Computed values

crystal & space group & system & functional & remark & result & experiment \\
\hline
orthorhombic Ba$_2$CdGeO$_5$ & No. 25 & - & SCAN & - & density of states within about 0.2 eV of the Fermi level 0.149 states/eV per atom & - \\
trigonal MnNbCl$_6$ & No. 162 & at the lattice parameters of MnNbBr$_6$ & rev-vdW-DF2 & - & largest spin moment on one atom 4.213 μB & - \\
monoclinic W$_2$VSi$_6$ & No. 12 & - & PET-OMat-S (machine-learned potential) & - & volume 13.4 Å³/atom & - \\
monoclinic Ge$_2$BiSbTe$_5$ & No. 8 & ε$_{biax}$ = -0.8% in the (001) plane & DFT (PBEsol) & - & lattice constant a 13.33 Å; lattice constant b 5.993 Å; lattice constant c 9.425 Å; density 6.830 g/cm³; mean distance to the nearest neighbour 2.850 Å; shortest distance from Te to its first shell of neighbours 2.735 Å & - \\
β-Zr & - & - & CHGNet 0.3.0 (machine-learned potential) & doubtful: the cell is unstable against strain in DFT & bulk modulus 94 GPa & Zr (P63/mmc): bulk modulus 89.8 GPa \\
orthorhombic ordered NiSi$_{0.25}$Ge$_{0.75}$ & No. 31 & +3% strain applied along the [001] axis & r2SCAN meta-GGA & - & density of states within about 0.4 eV of the Fermi level 0.313 states/eV per atom; energy relative to the unstrained cell 4.688 meV/atom; uniaxial stress, positive in tension 3.802 GPa & - \\
tetragonal NiY$_2$O$_4$ & No. 139 & - & HSE06 hybrid DFT & - & net magnetic moment 0.29 μB/atom & - \\
tetragonal ordered Sc$_{0.5}$Al$_{0.5}$N & No. 123 & - & GW (G0W0 from LDA) & - & calculated smallest direct gap 1.742 eV & - \\